{"formula": "Janus PtSSe", "sg": "P3m1, trigonal", "case": "ultrathin sheet, layer count 2", "xc": "DFT (LDA)", "remark": "doubtful", "ionization energy [eV]": 5.90}
{"formula": "γ-indium monoselenide", "case": "ultrathin sheet, number of layers: 1", "xc": "DFT (LDA)", "ionization energy [eV]": 6.23}